Computed values

Crystal & Symmetry & Case & Theory & Result \\
\hline
Ag8 Ca3 Ga1 & Cm & neutral Ga on the Ca site (next to 12 Ag and 4 Ca), 36 atoms per supercell & DFT (r2SCAN) & N(E) within ~0.4 eV of E$_{F}$ 0.391 states/eV per atom \\
Nb2 Pt1 Si2 & C2/m & - & HSE12 & N(E) within ~0.4 eV of E$_{F}$ 0.217 states/eV per atom \\
N6 Ti1 Zr5 & C2/m & Hf replacing Zr (site 1 of 3), substituted fraction x = 1/15 & mBEEF & N(E) within ~0.4 eV of E$_{F}$ 0.375 states/eV per atom \\
Ga3 Ge1 Ni4 & R3 & neutral N interstitial, 32 atoms per supercell & DFT (LDA) & N(E) within ~0.4 eV of E$_{F}$ 0.336 states/eV per atom \\
ordered Pb$_{4}$Se$_{2.5}$S$_{0.5}$ & C2/m & - & HISS & N(E) within ~0.4 eV of E$_{F}$ 0.289 states/eV per atom \\
Sn1 Ti17 & Cmme & far configuration & vdW-DF3-opt2 & N(E) within ~0.4 eV of E$_{F}$ 1.187 states/eV per atom \\
Fe13 Ir3 & P4/mmm & neutral Fe vacancy defect (site 2 of 4), 32 atoms per supercell & r2SCAN+rVV10 & N(E) within ~0.4 eV of E$_{F}$ 0.542 states/eV per atom; spin polarization around the Fermi energy -35.31 %; net spin magnetization integrated over the cell 75.94 μB; largest single-site spin moment (m$_{max}$) 3.120 μB \\
Ag3 Al4 Zn4 & P$\bar{1}$ & - & hybrid DFT (HSE06) & N(E) within ~0.4 eV of E$_{F}$ 0.257 states/eV per atom \\
Cu1 Mg1 Pd2 & P4/mmm & neutral C interstitial, 32 atoms per supercell & DFT-PBEsol & N(E) within ~0.4 eV of E$_{F}$ 0.274 states/eV per atom \\
CaMg6Zn6 & P6/mmm & - & DFT (r2SCAN) & N(E) within ~0.4 eV of E$_{F}$ 0.293 states/eV per atom \\
Bi1 Cr4 Se8 & R$\bar{3}$m & neutral Se vacancy defect (site 1 of 2), 26 atoms per supercell & DFT (r2SCAN) & N(E) within ~0.4 eV of E$_{F}$ 0.258 states/eV per atom; spin polarization around the Fermi energy 88.18 %; net spin magnetization integrated over the cell 24.05 μB; largest single-site spin moment (m$_{max}$) 3.220 μB \\
D019 Fe$_{3}$Ge & - & Li replacing Ge, substituted fraction x = 1/6 & DFT (r2SCAN) & N(E) within ~0.4 eV of E$_{F}$ 0.568 states/eV per atom; spin polarization around the Fermi energy -31.53 %; net spin magnetization integrated over the cell 46.02 μB; largest single-site spin moment (m$_{max}$) 2.719 μB \\
MgZr4InC2 & P-6m2 & Si substituting for In, 1 in 4 & HISS & N(E) within ~0.4 eV of E$_{F}$ 0.360 states/eV per atom \\
YZrN2 & P4/mmm & - & HSEsol & N(E) within ~0.4 eV of E$_{F}$ 0.203 states/eV per atom \\
Al1 Co2 Si2 & P$\bar{3}$m1 & Sn replacing Al, substituted fraction x = 1/9 & WC & N(E) within ~0.4 eV of E$_{F}$ 0.322 states/eV per atom \\
Sc10Sb3Te3 & P-62m & - & DFT-PBEsol & N(E) within ~0.4 eV of E$_{F}$ 0.791 states/eV per atom \\